First-principles data

Crystal; System; Method; Remark; Result
OH-terminated α-cristobalite SiO2(101) with 4.9 single Si-OH groups per nm²; "band of the rock of CH3 bonded to C (the lower in wavenumber of 2 such; 4 modes per cell) at the reacting site after the step O-H* + Ru(EtCp)(dmpd) → O-Ru(dmpd)* + EtCpH (dmpd = 2,4-dimethylpentadienyl), cell covering 1.6 square nanometres"; r2SCAN+rVV10; "such values missed their lab check in r2SCAN+rVV10; the product may have lower forms"; "ω_harm (intensity-weighted mean) 1040 1/cm; harmonic band position after H → D exchange 851 1/cm"
bare Ru(0001); "band of the symmetric Ru-C stretch of CH2 bonded to C and three Ru (mixed with the skeletal bend at Ru bonded to C and 9 Ru; one mode per cell) at the reacting site before the step ZnEt* → Zn* + Et* (earlier: ZnEt2 dissociates at its bond to Et), 1.0 nm² cell"; r2SCAN+rVV10; such values missed their lab check in r2SCAN+rVV10; "harmonic normal-mode frequency 363 1/cm; harmonic band position after H → D exchange 341 1/cm"